| Crystal | Space group | Method | Remark | Formation energy [eV/atom] |
|---|---|---|---|---|
| Al2GaN4Sc | P1, no. 1 | rMS-RPBEl | doubtful: it includes the strain energy of another functional's geometry | -1.04 |
| CFeLaN | P4/nmm, no. 129 | MS2 | doubtful: it includes the strain energy of another functional's geometry | -0.52 |
| CuNbNi2Ti | Ama2, no. 40 | MACE-MPA-0 (machine-learned potential) | - | -0.19 |
| Nb6MoPd | Cmmm | PBEsol | - | -0.12 |